Computed values

Formula	System	Method	Shortest Pd–O(hydroxo) bond distance [angstrom]	Longest Pd–O(hydroxide) bond length [angstrom]	r(Pd–O_water) [angstrom]
[Pd(OH)5(H2O)]− in water	octahedrally coordinated, singlet spin state	B3LYP-D4/C-PCM with no outer waters	1.942	2.004	2.124